We ran r²SCAN ΔSCF on r²SCAN+rVV10 geometries on a surface W atom (bonded to O and 10 W, and to C of the adsorbate; 1.1 Å below the adsorbate-free surface's top heavy atom; one of 2 alike) beside the adsorbed product of the step AlMe3 → AlMe2* + Me* on W(110)-(2×1) with 0.5 ML of O in threefold hollow sites (coverage = 0.88/nm2) (remark: its lab check passed, but had no case like this; the product may have lower forms) and found that its binding energy of the W 4f7/2 photoemission line (zero at the Fermi level, calibrated using one measured line) is 31.58 eV, its binding energy offset of the tungsten 4f7/2 photoemission peak from the substrate's own peak is 0.19 eV, its W 4f7/2 XPS shift due to initial-state effects, measured from the substrate's own peak is 0.28 eV and its ΔBE_final(W 4f7/2) vs. substrate peak is -0.09 eV.